crystal & space group & functional & result & measured \\
\hline
chloropyromorphite (Pb$_{5}$(PO$_{4}$)$_{3}$Cl) & - & r²SCANh & unit cell dimension a 10.031 Å; c-axis length 7.303 Å & a = 9.99, c = 7.33 Å (pyromorphite) \\
BaSn$_{2}$S$_{5}$ & Pccn, No. 56 & PBE0 & enthalpy of formation -0.96 eV atom⁻¹ & - \\